reaction Rh(Me-amd)* + H* → Rh* + HMe-amd* on Al/Rh-terminated RhAl(110), HMe-amd: N,N'-dimethylacetamidine, Me-amd: N,N'-dimethylacetamidinate; r2SCAN+rVV10//rev-vdW-DF2 (remark: the same calculation in rev-vdW-DF2 missed its lab check; the saddle is only one stage's, and another may be higher; a lower path, on which other bonds change too, may exist; DFT didn't follow the whole path); E$_{act}$ vs. separately adsorbed reactants 1.49 eV
reaction W(Cp)* + H* → W* + CpH* on W(110); rev-vdW-DF2 (remark: this method missed its lab check; the saddle is only one stage's, and another may be higher; DFT didn't follow the whole path); E$_{act}$ vs. separately adsorbed reactants 1.51 eV
reaction Rh(MeCp)(chd)* + O* → Rh(MeCp)* + cyclo[CH(O)CHCH2CH2CHCH]* on Rh(211), chd: 1,3-cyclohexadiene; rev-vdW-DF2 (remark: this method missed its lab check; the barrier may be too low, as DFT didn't follow the whole path; a lower minimum lies just before the saddle; DFT didn't follow the whole path); E$_{act}$ vs. separately adsorbed reactants 1.53 eV
H* + MoI$_4$* → HI* + MoI$_3$* on Si-terminated Mo$_5$Si$_3$(110); r2SCAN+rVV10//rev-vdW-DF2 (remark: the same calculation in rev-vdW-DF2 missed its lab check; only an estimate, as no saddle converged); E$_{act}$ vs. separately adsorbed reactants 1.39 eV
reaction CH$_3$C(CH)(CH$_3$)NH$_2$* + O* → CH$_3$C(C)(CH$_3$)NH$_2$* + OH* on the Mo(110) surface; r2SCAN+rVV10//rev-vdW-DF2 (remark: the same calculation in rev-vdW-DF2 missed its lab check); E$_{act}$ vs. separately adsorbed reactants 1.34 eV
the reaction H2O* + O* → 2 OH* on N-terminated ε-TaN(10-11); r2SCAN+rVV10//rev-vdW-DF2 (remark: the same calculation in rev-vdW-DF2 missed its lab check); E$_{act}$ vs. separately adsorbed reactants 0.46 eV
reaction CH$_2$* + O* → CH* + OH* on the Ru(10-15) surface; optB88-vdW//rev-vdW-DF2 (remark: the same calculation in rev-vdW-DF2 missed its lab check); E$_{act}$ vs. separately adsorbed reactants 1.33 eV
formation of Pt(CH$_3$)(CO)$_2$* and CH$_4$* from Pt(CH$_3$)$_2$(CO)$_2$* and H* on the Si-terminated (011) facet of PtSi (unit cell with b < a < c); r2SCAN+rVV10//rev-vdW-DF2 (remark: the same calculation in rev-vdW-DF2 missed its lab check); E$_{act}$ vs. separately adsorbed reactants 1.23 eV
Al-to-Ti transfer of CH$_3$CH(CH$_2$)CH$_3$ on Al-terminated Al$_3$Ti(110) (Al(CH$_3$CH(CH$_2$)CH$_3$)3Cl* + Ti(CH$_3$)Cl$_2$* → Al(CH$_3$CH(CH$_2$)CH$_3$)2Cl* + Ti(CH$_3$CH(CH$_2$)CH$_3$)(CH$_3$)Cl$_2$*); RPBE//rev-vdW-DF2; E$_{act}$ vs. separately adsorbed reactants 1.43 eV
surface reaction CuI* + B* = Cu* + BI* on the (111) facet of Cu; r2SCAN+rVV10//rev-vdW-DF2 (remark: the same calculation in rev-vdW-DF2 missed its lab check; the saddle is only one stage's, and another may be higher; a lower minimum lies just before the saddle; DFT didn't follow the whole path; the top lies below the separated reactants or products); E$_{act}$ vs. separately adsorbed reactants -0.02 eV
the reaction Ir(EtCp)(chd)* + O* → Ir(cyclo[CH2CHCHCHCHCH])(EtCp)* + OH* on Ir(211), chd: 1,3-cyclohexadiene; rev-vdW-DF2 (remark: this method missed its lab check; a much lower path may exist); E$_{act}$ vs. separately adsorbed reactants 1.86 eV
the reaction Ir(Cp)* + H* → Ir* + CpH* on Al/Ir-terminated IrAl(110); RPBE//rev-vdW-DF2 (remark: only an estimate, as no saddle converged); E$_{act}$ vs. separately adsorbed reactants 3.12 eV
reaction Ti(N(CH3)2)2* + H* → Ti(N(CH3)2)* + HN(CH3)2* on Si-terminated C54-TiSi2(111); RPBE//rev-vdW-DF2 (remark: the saddle is only one stage's, and another may be higher; DFT didn't follow the whole path); E$_{act}$ vs. separately adsorbed reactants 1.03 eV
the reaction RuHF4* + H* → RuF4* + H2* on Al-terminated RuAl(100); optB88-vdW//rev-vdW-DF2 (remark: the same calculation in rev-vdW-DF2 missed its lab check); E$_{act}$ vs. separately adsorbed reactants 1.91 eV
the reaction Ir(CH2CHCH2)3* + H* → Ir(CH2CHCH2)2* + CH3CHCH2* on Si-terminated IrSi(011) (axes b < a < c); optB88-vdW//rev-vdW-DF2 (remark: the same calculation in rev-vdW-DF2 missed its lab check; DFT didn't follow the whole path); E$_{act}$ vs. separately adsorbed reactants 0.97 eV
surface reaction Al(CH$_3$CH(CH$_2$)CH$_3$)3(ads) + TiBr$_4$(ads) → Al(CH$_3$CH(CH$_2$)CH$_3$)3Br(ads) + TiBr$_3$(ads) on Al-terminated γ-TiAl(110); optB88-vdW//rev-vdW-DF2 (remark: the same calculation in rev-vdW-DF2 missed its lab check; the saddle is only one stage's, and another may be higher; DFT didn't follow the whole path); E$_{act}$ vs. separately adsorbed reactants 0.38 eV
reaction Ni(tmeda)Cl2* + SiCl3* → Ni(tmeda)Cl* + SiCl4* on Si-terminated NiSi2(111), tmeda: tetramethylethylenediamine; optB88-vdW//rev-vdW-DF2 (remark: the same calculation in rev-vdW-DF2 missed its lab check; close to its periodic image, so may depend on the cell's size; the path may rise further; only an estimate, as no saddle converged); E$_{act}$ vs. separately adsorbed reactants 0.53 eV
reaction MoCp2* + H* → Mo(Cp)* + CpH* on Mo/Si-terminated tetragonal MoSi2(110); RPBE//rev-vdW-DF2 (remark: the saddle is only one stage's, and another may be higher; DFT didn't follow the whole path); E$_{act}$ vs. separately adsorbed reactants 1.04 eV
TaCl$_5$* + SiCl$_3$* → TaCl$_4$* + SiCl$_4$* on TaSi$_2$(10-12) (Si termination); optB88-vdW//rev-vdW-DF2 (remark: the same calculation in rev-vdW-DF2 missed its lab check; the surface itself rearranges; the barrier may be far too high, as the path may not begin at the reactant's lowest pose; further bonds break past the saddle); E$_{act}$ vs. separately adsorbed reactants 1.51 eV
H* + MoBr$_2$* → HBr* + MoBr* on Si-terminated Mo$_3$Si(110); r2SCAN+rVV10//rev-vdW-DF2 (remark: the same calculation in rev-vdW-DF2 missed its lab check; the top lies below the separated reactants or products); E$_{act}$ vs. separately adsorbed reactants 1.32 eV
reaction ScCl3* + H* → ScCl2* + HCl* on Al/Sc-terminated Al3Sc(111) precovered with 10.3 H per nm², slab cell with a surface area of 1.16 nm²; rev-vdW-DF2 (remark: this method missed its lab check on clean surfaces' barriers; the barrier may be far too high, as the path may not begin at the reactant's lowest pose; the layer rearranges into a higher form than its reference, and a lower one may exist; the saddle is mainly another motion than the bond's breaking); E$_{act}$ vs. separately adsorbed reactants 2.52 eV